Relaxed structures from a DFT study of these cases:
- an O vacancy with 2 N in place of 2 O beside it near the interface of amorphous ZrO2 on amorphous Al2O3
- an O vacancy near the interface of amorphous ZrO2 on amorphous Al2O3

They can include metastable forms and reference structures, such as a clean host or a free molecule. Learned potentials proposed many of the starting structures, and made any amorphous part.

A periodic cell (Al52N2O155Zr40, charge +4), relaxed in r2SCAN:
249
Lattice="11 0 0 0 11 0 0 0 23.5601" pbc="T T T"
O 6.489 2.683 0.013
O 7.043 7.522 0.048
O 0.601 4.499 0.097
Zr 10.915 6.544 0.105
Al 3.184 7.106 0.108
Zr 1.053 9.454 0.337
Zr 4.524 2.212 0.443
O 9.52 3.136 0.511
O 2.265 0.141 0.563
O 3.595 5.382 0.594
Zr 8.078 1.804 0.824
O 10.039 8.274 1.014
Zr 8.048 8.97 1.07
Zr 4.448 9.942 1.092
O 1.552 7.536 1.331
O 7.35 5.229 1.441
O 8.521 10.945 1.446
O 4.313 7.702 1.452
O 0.752 1.902 1.615
Zr 5.26 5.716 1.848
O 6.27 9.769 1.817
O 4.313 1.022 2.023
O 4.913 3.65 2.049
Zr 10.961 3.773 2.074
O 10.16 5.85 2.062
O 0.687 9.829 2.335
Zr 2.015 0.558 2.709
O 6.947 1.631 2.654
O 3.271 9.8 2.761
O 1.639 4.26 2.951
Zr 10.667 8.026 2.976
O 8.543 8.958 3.134
Zr 8.264 5.383 3.269
O 6.676 6.775 3.314
Zr 2.987 7.847 3.282
O 3.971 6.052 3.444
Zr 7.397 10.76 3.44
O 9.445 3.602 3.48
Zr 5.165 2.38 3.604
O 1.255 6.943 3.948
O 3.277 1.567 4.094
O 9.046 0.713 4.173
O 6.903 3.934 4.16
O 9.433 6.918 4.335
O 0.918 0.726 4.394
Zr 2.625 4.859 4.507
O 6.053 9.555 4.489
Zr 8.383 2.523 4.91
O 4.393 3.823 4.911
Zr 7.517 7.916 4.854
O 10.962 8.922 4.906
O 6.463 1.453 5.201
O 3.463 8.202 5.229
O 1.67 3.321 5.523
Zr 10.362 10.776 5.483
O 7.562 5.949 5.644
O 8.473 9.664 5.696
Zr 2.303 1.377 5.865
Zr 0.055 7.081 5.883
Zr 5.954 4.656 6.079
Zr 4.816 9.353 6.125
O 10.02 1.867 6.245
O 10.356 5.098 6.17
O 1.793 5.842 6.216
O 4.127 0.378 6.344
O 7.847 3.491 6.627
O 1.288 10.801 6.646
O 6.536 8.224 6.651
O 4.373 5.76 6.922
Zr 5.765 1.323 7.238
Zr 0.817 4.072 7.177
Zr 8.657 5.315 7.425
O 9.563 7.289 7.388
O 5.294 3.238 7.542
O 0.988 8.016 7.632
O 9.932 10.473 7.606
Zr 2.964 6.872 7.741
Zr 7.848 9.573 7.652
O 7.691 0.788 7.883
O 1.893 2.331 7.852
O 3.712 8.739 7.945
O 5.849 10.256 7.862
O 6.73 5.392 8.053
Zr 9.523 1.553 8.193
O 10.105 3.615 8.335
Zr 0.876 10.035 8.41
O 1.288 5.518 8.653
O 4.563 1.133 9.116
Zr 5.284 4.641 9.199
Zr 10.794 7.146 9.293
O 0.138 0.811 9.43
O 9.197 5.731 9.398
O 8.423 9.086 9.544
Zr 4.465 9.932 9.494
O 3.933 6.271 9.561
O 2.43 10.665 9.587
Zr 2.402 1.859 9.779
O 3.45 3.753 9.892
O 5.844 8.388 9.968
O 0.025 9.024 10.066
O 9.127 2.125 10.173
O 1.752 7.372 10.206
O 6.433 3.285 10.255
Zr 9.841 4.082 10.406
O 1.016 3.545 10.584
Zr 2.224 5.35 10.604
Zr 5.589 1.63 10.92
O 5.969 10.699 10.917
O 5.875 5.479 11.145
O 10.942 5.898 11.128
O 3.616 8.978 11.246
Zr 7.436 9.322 11.185
Zr 10.313 0.81 11.334
Zr 4.869 7.24 11.312
O 3.704 1.579 11.462
Zr 1.583 8.922 11.607
O 1.349 1.325 11.71
O 8.464 4.229 11.927
O 8.359 0.2 12.081
Al 6.701 4.191 12.073
O 3.288 6.145 12.198
Al 1.115 3.053 12.339
O 10.981 10.156 12.378
O 10.396 2.704 12.481
N 6.599 7.778 12.526
O 6.118 2.542 12.74
Al 2.803 1.095 12.908
Al 0.109 6.171 12.873
N 7.777 7.74 12.86
O 1.096 4.711 13.077
O 1.229 7.519 13.091
O 2.197 10.403 13.408
Al 9.376 3.888 13.478
O 2.317 2.706 13.606
Al 8.239 0.9 13.706
O 9.611 5.721 13.71
O 4.312 0.615 13.807
O 6.77 4.902 13.8
Al 2.94 6.679 13.891
Al 0.454 10.53 14.106
Al 5.547 1.766 14.232
O 3.754 8.291 14.152
O 8.687 2.527 14.328
Al 7.924 6.158 14.319
O 9.701 0.258 14.425
Al 3.691 10.051 14.505
O 6.849 0.661 14.742
O 4.517 6.036 14.656
Al 1.616 4.031 14.801
O 0.805 1.098 15.116
Al 10.224 2.005 15.241
O 10.76 3.784 15.211
Al 5.574 4.778 15.191
O 2.045 5.795 15.219
O 6.861 7.269 15.275
Al 5.039 7.678 15.341
O 5.199 3.032 15.398
O 0.023 9.41 15.389
O 5.232 9.56 15.704
O 8.356 5.173 15.891
O 8.104 9.573 15.964
O 2.954 10.737 15.959
Al 9.655 10.476 16.137
O 2.29 3.129 16.187
Al 6.62 10.647 16.23
Al 2.15 1.295 16.252
O 9.72 7.203 16.442
Al 10.079 5.202 16.496
Al 8.053 7.875 16.461
O 9.63 1.236 16.713
Al 0.003 8.376 16.802
O 5.247 0.754 16.945
O 4.255 7.464 16.94
O 5.851 4.969 17.002
Al 2.206 6.216 16.989
Al 5.44 2.484 17.134
Al 4.165 10.307 17.249
O 7.178 2.831 17.383
Al 7.609 4.619 17.428
O 0.581 5.516 17.378
O 1.571 7.86 17.408
O 10.256 9.783 17.711
Al 8.358 1.619 17.816
O 7.531 0.071 17.867
O 2.517 1.488 17.947
O 7.196 7.449 17.91
Al 2.537 3.341 17.97
O 9.491 4.355 18.025
O 3.127 5.146 18.056
Al 5.43 7.753 18.196
O 4.409 3.14 18.433
O 5.421 9.512 18.406
O 2.846 10.068 18.452
Al 4.873 4.961 18.578
Al 2.025 8.637 18.927
O 1.086 3.548 19.033
Al 0.056 5.042 19.11
O 7.501 5.12 19.158
Al 6.864 10.168 19.246
Al 10.583 10.429 19.346
O 8.914 2.117 19.357
O 5.154 6.56 19.426
Al 2.561 0.507 19.516
O 9.624 6.816 19.627
Al 7.884 6.951 19.559
O 0.738 0.682 19.715
Al 8.692 3.892 19.772
O 0.515 8.995 19.777
O 7.547 8.773 20.041
O 1.037 6.25 20.081
O 2.929 7.95 20.23
O 6.581 0.488 20.43
O 2.629 2.051 20.447
Al 0.854 2.378 20.351
O 5.243 4.366 20.427
O 9.305 10.845 20.472
Al 10.888 7.542 20.559
Al 3.857 3.228 20.685
O 10.205 4.209 20.659
Al 8.137 1.369 20.787
O 3.627 10.647 20.832
Al 2.561 6.321 21.011
O 7.769 3.16 21.164
Al 5.514 6.01 21.192
O 7.171 6.73 21.254
O 2.866 4.549 21.366
Al 5.162 0.255 21.535
Al 3.855 8.872 21.453
O 4.923 2.231 21.705
Al 7.109 8.468 21.798
O 5.545 9.33 21.794
Al 6.258 3.454 21.925
O 4.19 6.941 21.977
O 0.329 2.418 22.071
Al 9.488 10.662 22.221
O 10.972 8.061 22.257
O 8.472 1.069 22.508
Al 10.207 3.847 22.499
O 8.385 9.389 22.634
O 6.085 5.048 22.691
O 1.829 6.358 22.67
O 9.295 5.512 22.854
O 0.033 10.95 22.982
Al 2.365 4.532 23.127
O 3.016 8.9 23.107
O 5.048 0.331 23.296
Al 7.579 5.853 23.263
Al 1.174 1.506 23.436
O 2.653 2.76 23.432

A periodic cell (Al52N2O155Zr40, charge +4), relaxed in r2SCAN:
249
Lattice="11 0 0 0 11 0 0 0 23.5601" pbc="T T T"
O 6.518 2.688 0.008
O 0.606 4.528 0.12
Zr 10.909 6.574 0.105
Al 3.162 7.138 0.102
O 7.041 7.569 0.065
Zr 4.536 2.262 0.437
Zr 1.052 9.473 0.373
O 9.527 3.156 0.528
O 2.256 0.161 0.603
O 3.576 5.412 0.588
Zr 8.1 1.807 0.839
O 10.054 8.313 1.03
Zr 8.053 9.024 1.081
Zr 4.455 9.966 1.08
O 1.582 7.535 1.304
O 7.331 5.279 1.426
O 4.309 7.752 1.423
O 8.565 10.962 1.483
O 0.764 1.93 1.648
O 6.279 9.828 1.828
Zr 5.211 5.762 1.862
O 4.311 1.08 2.023
O 4.936 3.685 2.016
Zr 10.962 3.802 2.102
O 10.132 5.886 2.072
O 0.732 9.776 2.416
Zr 2.03 0.591 2.746
O 6.957 1.633 2.662
O 3.302 9.861 2.745
O 1.584 4.314 3.038
Zr 10.58 8.03 3.019
Zr 8.225 5.357 3.228
Zr 2.876 7.93 3.249
O 8.495 8.926 3.15
O 3.869 6.153 3.407
O 6.601 6.712 3.381
O 9.424 3.606 3.488
Zr 7.364 10.761 3.506
Zr 5.15 2.396 3.578
O 1.154 6.991 3.968
O 3.239 1.628 4.095
O 9.05 0.713 4.198
O 6.891 3.933 4.171
O 9.331 6.882 4.37
O 0.945 0.714 4.478
O 6.006 9.485 4.489
Zr 2.595 4.977 4.566
O 4.35 3.901 4.75
Zr 8.325 2.516 4.924
Zr 7.433 7.883 4.88
O 10.853 8.924 4.974
O 6.467 1.403 5.154
O 3.298 8.357 5.19
Zr 10.357 10.802 5.512
O 1.757 3.366 5.605
O 8.389 9.686 5.672
O 7.413 5.941 5.771
Zr 2.346 1.373 5.919
Zr 10.914 7.081 5.931
Zr 5.742 4.713 6.051
Zr 4.731 9.351 6.117
O 4.182 0.33 6.154
O 1.624 5.905 6.231
O 10.009 1.882 6.293
O 10.191 5.124 6.256
O 4.203 5.958 6.549
O 7.693 3.387 6.67
O 6.477 8.243 6.696
O 1.365 10.767 6.732
Zr 0.721 4.075 7.158
Zr 5.768 1.34 7.259
O 4.892 3.199 7.284
Zr 8.429 5.22 7.435
O 9.266 7.34 7.371
Zr 7.815 9.559 7.598
O 9.945 10.374 7.62
O 7.776 0.677 7.688
Zr 2.884 6.813 7.786
O 0.76 7.907 7.771
O 1.571 2.296 7.869
O 5.792 10.288 7.901
O 6.468 5.147 8.126
O 3.707 8.702 8.093
Zr 9.493 1.543 8.223
O 9.953 3.638 8.352
Zr 0.843 9.928 8.421
O 3.932 0.997 8.607
O 1.549 5.306 8.607
O 6.202 2.115 9.221
Zr 5.228 4.026 9.224
Zr 10.041 7.441 9.326
O 8.882 5.718 9.431
O 4.097 5.908 9.4
O 0.007 0.719 9.495
O 8.48 8.803 9.513
Zr 4.35 10.216 9.47
Zr 2.366 1.795 9.647
O 2.261 10.49 9.81
O 3.29 3.576 10.068
O 8.99 2.155 10.249
O 2.306 7.358 10.243
O 0.15 8.906 10.176
Zr 9.784 4.148 10.369
O 6.222 10.451 10.549
O 0.779 3.548 10.555
Zr 2.071 5.3 10.565
O 10.936 6.044 10.892
Zr 6.255 1.406 11.043
Zr 4.42 7.191 10.964
O 6.109 3.892 11.052
O 6.325 7.667 11.111
O 3.84 9.099 11.245
O 4.231 1.177 11.259
Zr 10.302 0.844 11.4
Zr 7.648 9.077 11.372
Zr 1.709 9.037 11.536
O 1.622 1.4 11.587
O 8.259 0.284 12.108
O 8.73 4.25 12.127
O 3.459 5.969 12.219
Al 1.174 3.028 12.265
N 9.325 7.759 12.253
O 0.058 10.252 12.373
Al 7.033 3.977 12.504
Al 3.081 1.147 12.706
O 10.555 2.441 12.669
Al 10.932 6.426 12.708
O 0.849 4.71 12.937
O 1.368 7.5 12.938
N 8.313 7.703 12.947
O 6.65 2.255 12.988
O 2.315 10.483 13.314
O 2.489 2.828 13.45
Al 9.846 3.965 13.612
O 4.426 0.672 13.836
Al 8.226 1.143 13.75
Al 3.003 6.701 13.843
O 6.792 4.983 13.895
O 9.754 5.763 13.931
O 3.792 8.326 14.14
Al 0.551 10.626 14.082
O 9.712 0.351 14.408
Al 5.667 1.713 14.427
O 8.824 2.713 14.412
Al 8.034 6.193 14.39
Al 3.746 10.089 14.469
Al 1.722 4.039 14.741
O 4.556 6.092 14.708
O 7.007 0.714 14.957
O 0.894 1.143 15.086
O 2.092 5.793 15.142
Al 10.304 2.015 15.248
O 10.922 3.775 15.213
Al 5.595 4.848 15.279
O 6.91 7.33 15.258
Al 5.085 7.739 15.343
O 0.07 9.467 15.322
O 5.283 3.083 15.44
O 5.286 9.613 15.688
O 2.997 10.745 15.928
O 8.381 5.256 15.979
O 8.161 9.583 16.032
O 2.417 3.141 16.13
Al 9.69 10.524 16.095
Al 2.23 1.317 16.224
Al 6.687 10.64 16.337
Al 10.12 5.313 16.506
O 9.787 7.261 16.465
Al 8.102 7.888 16.487
O 9.708 1.27 16.731
Al 0.071 8.451 16.755
Al 2.247 6.24 16.93
O 4.311 7.542 16.95
O 5.269 0.797 16.957
O 5.892 5.011 17.065
Al 5.494 2.521 17.195
Al 4.201 10.317 17.225
O 7.229 2.876 17.446
O 0.644 5.54 17.353
O 1.626 7.893 17.356
Al 7.657 4.665 17.491
O 10.346 9.845 17.669
Al 8.435 1.666 17.829
O 7.593 0.126 17.922
O 2.538 1.516 17.926
Al 2.574 3.368 17.935
O 7.242 7.456 17.93
O 3.171 5.179 18.004
O 9.558 4.42 18.052
Al 5.486 7.794 18.209
O 5.506 9.565 18.364
O 2.892 10.093 18.436
O 4.424 3.169 18.465
Al 4.888 5.006 18.604
Al 2.065 8.654 18.898
O 1.14 3.572 19.02
Al 0.116 5.06 19.092
O 7.557 5.153 19.214
Al 6.913 10.211 19.282
Al 10.623 10.461 19.324
O 8.982 2.158 19.382
O 5.185 6.608 19.441
Al 2.587 0.536 19.501
Al 7.907 6.981 19.6
O 0.766 0.716 19.714
O 9.638 6.879 19.663
Al 8.754 3.931 19.807
O 0.557 9.025 19.754
O 1.07 6.292 20.046
O 7.528 8.788 20.07
O 2.959 7.979 20.215
O 2.656 2.072 20.448
Al 0.884 2.412 20.358
O 5.264 4.407 20.418
O 6.614 0.524 20.461
O 9.332 10.85 20.456
Al 10.926 7.584 20.558
Al 3.884 3.254 20.661
O 10.274 4.24 20.678
Al 8.18 1.402 20.8
O 3.656 10.676 20.815
Al 2.579 6.351 21.002
O 7.814 3.193 21.184
Al 5.519 6.038 21.208
O 7.184 6.753 21.299
O 2.885 4.573 21.351
Al 5.175 0.294 21.541
Al 3.857 8.908 21.453
O 4.948 2.27 21.695
Al 7.105 8.498 21.832
O 5.544 9.363 21.828
Al 6.291 3.475 21.933
O 4.19 6.97 21.981
O 0.348 2.436 22.085
Al 9.518 10.669 22.21
O 10.982 8.098 22.262
O 8.517 1.084 22.514
Al 10.223 3.865 22.521
O 1.817 6.373 22.643
O 8.397 9.418 22.639
O 6.08 5.064 22.695
O 9.295 5.536 22.863
O 0.047 10.966 23.001
Al 2.361 4.557 23.112
O 2.991 8.935 23.089
Al 7.569 5.901 23.245
O 5.032 0.373 23.297
O 2.655 2.786 23.433
Al 1.183 1.529 23.46

A periodic cell (Al52N2O155Zr40, charge +3, net moment 1 μB), relaxed in r2SCAN:
249
Lattice="11 0 0 0 11 0 0 0 23.5601" pbc="T T T"
O 0.676 4.502 0.108
Zr 10.989 6.549 0.13
Al 3.255 7.132 0.108
Zr 4.615 2.239 0.419
Zr 1.082 9.452 0.353
O 9.586 3.091 0.489
O 6.992 7.242 0.504
O 2.3 0.125 0.566
O 3.707 5.412 0.565
Zr 8.107 1.762 0.792
O 10.042 8.261 1.017
Zr 7.992 8.898 1.072
Zr 4.441 9.989 1.076
O 1.593 7.542 1.312
O 8.55 10.896 1.37
O 7.42 4.982 1.544
O 4.322 7.77 1.468
O 0.812 1.907 1.62
O 6.266 9.797 1.799
Zr 5.354 5.794 1.854
O 4.307 1.054 1.99
O 4.978 3.67 2.006
Zr 10.963 3.751 2.077
O 10.187 5.833 2.086
O 0.722 9.809 2.362
O 6.929 1.606 2.513
Zr 2.063 0.586 2.733
O 3.308 9.847 2.796
O 1.651 4.259 2.919
Zr 10.641 8.034 2.987
O 8.492 8.91 3.117
Zr 8.306 5.324 3.318
Zr 2.985 7.901 3.31
O 3.949 6.118 3.402
O 6.671 6.685 3.363
Zr 7.369 10.777 3.448
O 9.481 3.57 3.51
Zr 5.207 2.389 3.567
O 1.241 7.001 3.929
O 9.104 0.686 4.049
O 3.335 1.584 4.111
O 6.926 3.885 4.166
O 0.967 0.775 4.401
O 9.414 6.917 4.365
Zr 2.614 4.899 4.456
O 5.999 9.515 4.465
O 4.414 3.922 4.779
Zr 8.353 2.437 4.901
Zr 7.482 7.905 4.853
O 10.932 8.934 4.924
O 6.561 1.325 4.979
O 3.472 8.216 5.305
Zr 10.391 10.815 5.426
O 1.72 3.374 5.559
O 8.42 9.71 5.624
O 7.527 5.942 5.708
Zr 2.385 1.433 5.907
Zr 10.98 7.127 5.942
Zr 5.964 4.599 6.013
O 1.774 5.936 6.132
Zr 4.812 9.459 6.138
O 9.956 1.819 6.184
O 10.35 5.167 6.257
O 4.199 0.464 6.43
O 7.775 3.454 6.612
O 6.479 8.261 6.637
O 1.325 10.864 6.63
O 4.417 5.72 7.014
Zr 0.854 4.086 7.234
O 5.022 3.209 7.277
O 9.293 7.404 7.348
Zr 8.628 5.274 7.449
Zr 2.938 6.854 7.625
Zr 7.844 9.562 7.569
O 9.979 10.423 7.566
Zr 5.7 1.367 7.715
O 0.79 8.002 7.743
O 7.694 0.697 7.81
O 1.873 2.31 7.864
O 3.435 8.842 7.959
O 5.796 10.194 8.009
Zr 9.545 1.49 8.145
O 6.742 5.223 8.191
O 10.081 3.553 8.276
Zr 0.977 10.021 8.371
O 1.628 5.418 8.527
Zr 5.059 4.486 9.011
O 4.249 0.959 9.195
O 0.144 0.906 9.422
O 9.444 5.693 9.367
Zr 10.161 7.596 9.381
O 6.107 2.678 9.509
O 8.452 8.908 9.468
O 3.834 6.288 9.57
Zr 4.281 9.815 9.57
Zr 2.221 1.827 9.859
O 3.341 3.666 9.88
O 2.285 10.54 9.899
O 8.882 2.083 9.996
O 5.719 8.328 10.012
O 10.977 9.361 10.059
O 0.87 3.498 10.385
Zr 9.658 3.861 10.377
O 1.061 7.145 10.463
Zr 2.067 5.303 10.555
Zr 5.394 1.62 11.023
O 5.673 10.675 10.994
O 5.578 5.031 11.129
Zr 7.25 9.407 11.069
O 3.48 8.672 11.229
Zr 4.803 7.027 11.275
Zr 10.172 0.705 11.381
O 9.634 7.326 11.543
O 3.53 1.734 11.617
O 8.169 4.837 11.583
Zr 1.413 8.95 11.562
O 8.216 0.217 11.83
O 1.137 1.448 11.874
O 10.017 2.744 12.119
O 0.468 5.037 12.145
Al 0.711 3.228 12.23
Al 6.664 4.188 12.224
O 3.156 6.066 12.185
Al 8.28 6.478 12.27
N 6.835 7.662 12.4
O 10.865 10.055 12.41
O 6.65 2.43 12.452
Al 10.787 6.544 12.706
Al 2.554 1.339 13.064
N 7.002 8.854 13.055
O 1.131 7.555 13.181
Al 8.013 1.339 13.363
O 2.067 10.483 13.358
O 1.96 3.186 13.498
O 9.323 5.995 13.664
O 9.764 0.797 13.799
Al 2.708 6.689 13.807
O 6.801 4.825 13.887
O 4.044 0.821 14.01
Al 0.27 10.699 14.058
O 3.517 8.249 14.177
O 6.884 0.395 14.438
O 8.561 2.83 14.396
Al 8.511 4.576 14.43
Al 3.445 10.056 14.448
O 4.434 5.961 14.612
Al 6.799 9.512 14.837
Al 5.413 1.239 15.008
O 0.872 1.267 14.979
Al 10.164 2.143 14.996
Al 1.547 4.044 15.016
Al 5.542 4.758 15.191
O 1.955 5.787 15.202
O 10.746 3.955 15.32
Al 4.802 7.61 15.284
O 6.57 7.589 15.326
O 5.366 2.994 15.41
O 5.073 9.669 15.402
O 10.799 9.739 15.447
O 8.236 9.296 15.841
O 2.849 10.666 16.006
O 8.376 5.276 16.053
O 2.38 3.099 16.215
Al 8.128 7.486 16.213
Al 2.099 1.252 16.282
O 9.916 7.161 16.393
O 9.652 1.311 16.478
Al 9.329 10.507 16.543
Al 10.206 5.303 16.634
Al 0.026 8.521 16.712
O 5.162 0.943 16.8
O 4.19 7.438 16.941
Al 2.27 6.292 16.997
O 5.837 4.898 17.056
Al 4.304 10.338 17.106
Al 5.512 2.65 17.216
O 1.588 7.95 17.336
O 7.256 2.902 17.543
O 0.71 5.523 17.494
Al 7.623 4.724 17.591
O 7.99 0.073 17.793
Al 8.537 1.734 17.76
O 7.357 7.176 17.792
O 10.299 9.752 17.839
O 2.467 1.485 17.967
Al 2.549 3.33 18.008
O 3.161 5.155 18.046
Al 5.598 7.705 18.013
O 9.562 4.415 18.103
O 5.617 9.485 18.092
O 3.066 10.08 18.44
O 4.401 3.146 18.537
Al 4.853 5.016 18.639
Al 2.161 8.672 18.866
Al 6.992 10.222 18.937
O 1.126 3.538 19.094
Al 0.146 5.061 19.206
O 9.142 2.087 19.341
O 7.601 5.122 19.323
O 5.277 6.627 19.356
Al 10.675 10.384 19.449
Al 2.648 0.491 19.51
Al 8.011 6.951 19.526
O 9.746 6.847 19.661
O 7.668 8.83 19.749
O 0.829 0.637 19.772
Al 8.809 3.854 19.808
O 0.689 8.998 19.813
O 1.137 6.244 20.142
O 6.658 0.447 20.24
O 3.034 7.933 20.179
Al 0.941 2.328 20.381
O 5.283 4.446 20.413
O 2.708 2.036 20.454
Al 3.936 3.231 20.628
Al 0.025 7.562 20.584
O 9.4 10.783 20.567
Al 8.235 1.288 20.712
O 10.267 4.249 20.729
O 3.687 10.653 20.825
Al 2.676 6.325 21.027
O 7.824 3.05 21.072
Al 5.666 6.083 21.176
O 7.235 6.941 21.221
O 2.945 4.539 21.366
Al 7.204 8.677 21.449
Al 3.923 8.883 21.416
Al 5.249 0.279 21.457
O 5.036 2.224 21.6
O 5.628 9.374 21.677
Al 6.355 3.451 21.854
O 4.29 6.959 21.956
O 0.399 2.4 22.085
O 0.053 8.08 22.286
Al 9.474 10.61 22.327
O 8.397 0.987 22.472
Al 10.304 3.847 22.53
O 6.302 5.058 22.584
O 8.368 9.266 22.611
O 1.915 6.362 22.675
O 9.359 5.503 22.913
Al 2.452 4.542 23.131
O 3.079 8.913 23.074
O 0.025 10.951 23.051
O 5.092 0.336 23.242
O 2.73 2.762 23.428
Al 1.236 1.505 23.455
O 6.553 2.704 23.503
Al 7.683 5.729 23.463
